First-principles data

Within rev-vdW-DF2, Hf2SnSe6 [P-3m1] is found to have a computed energy gap of 0.34 eV.

Within r2SCAN+rVV10, Ge<sub>2</sub>S<sub>3</sub>Sc<sub>2</sub>Se<sub>2</sub> [P3m1] is found to have a computed energy gap of 1.01 eV.

Na<sub>2</sub>O [P6<sub>3</sub>/mmc] (at 0.5 gigapascals) was studied in LDA, where its computed energy gap equals 1.46 eV.

BiS<sub>2</sub>Se<sub>2</sub>Ta [P3m1] (at 1.5 gigapascals) was studied in r2SCAN+rVV10, where its computed energy gap equals 0.00 eV.